Calculated properties

Compound; System; Method; Remark; O 1s BE shift (initial state only) vs. mean O BE of the defect-free film [eV]; Change in the atom's initial-state O 1s binding energy on introducing the defect [eV]
amorphous In-Ga-Zn oxide (In:Ga:Zn = 2:1:2); "O atom (bonded to 1 In, 1 Ga and 1 Zn; to 2 In, 1 Ga and 1 Zn without the defect; 2.99 Å from the defect) at an O vacancy (charge +2; the missing O was bonded to 2 Ga and 1 Zn; nearest metals Zn at 2.1 Å, Ga at 2.3 Å, Ga at 2.8 Å, Zn at 3.1 Å and In at 3.1 Å)"; r2SCAN; "not checked against measurements; a learned potential made the glass; without the cell's charged background, about 0.2 eV higher per unit of positive charge; with the core hole its sign may differ"; -0.07; -0.08